hybrid DFT (HSE06) predicts that MnNiSn in P6_3/mmc has a calculated energy band gap of 0.00 eV.

DFT (r2SCAN) predicts that a neutral Ca_i center in Ca3Sn in P6_3/m (24 atoms per supercell) has an electronic DOS in a window of about ±0.4 eV centered on the Fermi energy of 0.567 states/eV per atom.

r2SCAN+SOC predicts that Hf5ScAu8 in Amm2 has a calculated energy band gap of 0.00 eV.

DFT (r2SCAN) predicts that LaAu4AgGa2 in R-3m (remark: doubtful) has an electronic DOS in a window of about ±0.4 eV centered on the Fermi energy of 0.334 states/eV per atom.

DFT (r2SCAN) gives TiNbSi4 in C2/m an electronic DOS in a window of about ±0.4 eV centered on the Fermi energy of 0.385 states/eV per atom.

DFT-PBEsol gives Cd4Ge4As3P5 in Cm an electronic DOS in a window of about ±0.4 eV centered on the Fermi energy of 0.258 states/eV per atom and a CdGeP2–CdGeAs2 mixing energy (Cm endmembers as reference) of -7.405 meV/atom.

DFT-PBEsol gives a (100) film of FePd2Cu (thickness ≈ 8 Å, indexed as {110} in the underlying tetragonal cell, Ag substituted for the outermost Cu) an electron work function of 4.82 eV.

optB88-vdW predicts that LiBa2Sr2Bi3O12 in Fmmm (remark: doubtful: it includes the strain energy of another functional's geometry) has a LiBa4Bi3O12–LiSr4Bi3O12 mixing energy (Im-3m endmembers as reference) of 1.506 meV/atom.

DFT-PBEsol gives BaGa3 in P63/mmc a cell volume per atom of 25.0 Å3/atom.

DFT (r2SCAN) predicts that Ca4AlGa3As4O4 in Cm has a cell volume per atom of 18.8 Å3/atom.

hybrid DFT (HSE06) predicts that a Fe_Si center in D88 pentatitanium trisilicide (substitution level 1/12) has a substitutional energy of 3.88 eV.

DFT (r2SCAN) predicts that chalcopyrite silver thiogallate has a lattice constant a of 5.757 Å and a cell length c of 10.39 Å. In experiments on AgGaS2 (I-42d), a = 5.755, c = 10.28 Å (chalcopyrite, 298 K).

DFT (LDA) predicts that a neutral V_Al center (6-fold site) in Y3PdAl5 in P31m (27 atoms per supercell) has an electronic DOS in a window of about ±0.4 eV centered on the Fermi energy of 0.450 states/eV per atom.

r2SCAN+rVV10 gives a neutral V_Li center (12-fold site) in Li7AuN2 in Cmmm (40 atoms per supercell) a M_tot per cell of 1 Bohr magnetons and a largest local magnetic moment (spin contribution) of 0.426 Bohr magnetons.

hybrid DFT (HSE06) gives the (11-20) face of InBiTe2 in R3m (film thickness 13.1 Å) a surface formation energy of 0.23 J m⁻².

r2SCAN+rVV10 predicts that a neutral V_Sb center (next to 3 Al and 1 Ga) in Ga4Al3Sb7 in R3 (28-atom simulation cell, with respect to the elemental phases) (remark: doubtful: it includes the strain energy of another functional's geometry) has a defect formation energy of 3.86 eV.